Simulation summary

We ran r²SCAN + spin-orbit coupling on hole carriers in TaO2 [Pbca] (remark: The undoped crystal's own electrons and holes change the coefficient by 10 μV/K or more up to 10²¹ per cm³ at 300 K, up to 10²¹ at 600 K and up to 10²¹ at 900 K, and the second set's often at heavier doping and lower temperature too. Those values, of which some even have their sign reversed, hang on the overlap, and on giving electrons and holes the same relaxation time. r2SCAN can close a real gap. HSE06 gives these bands a gap of 0.45 eV) and found that its largest ratio of power factor to scattering time at 300 K is 21 ×10¹⁰ W/(m K² s), its largest ratio of power factor to scattering time at 600 K is 20 ×10¹⁰ W/(m K² s) and its largest ratio of power factor to scattering time at 900 K is 8.0 ×10¹⁰ W/(m K² s).
When Sc2(SeO3)3 [P63/m] is calculated with DFT (r2SCAN), the ε(0) is 8.0.